First-principles data

We ran HSE06 on the B–O complex (B_{Si}–O_{N}) in orthorhombic Si2N2O in Cmc21 (ground-state structure at each charge state q) (remark: not checked against measurements) and found that its trap level Et − Ev (0/+) is 0.02 eV, its shift per unit pressure of the (+1/0) defect level measured from the valence band edge, ET − EV is 7 meV/GPa and its pressure coefficient of EC − ε(+1/0) is 51 meV/GPa.